Computed values

[HISS] PtNi₃Si₄ (space group P2₁/m, #11), Sb_Si center (next to 6 Ni and 2 Si), sublattice concentration 1/16: density of states within about 0.4 eV of the Fermi energy = 0.208 states/eV per atom
[GGA-PBEsol] LuTlS₂ (space group R3̄m, #166), (112̄0) surface plane, film thickness 5.8 Å: ionization potential = 4.30 eV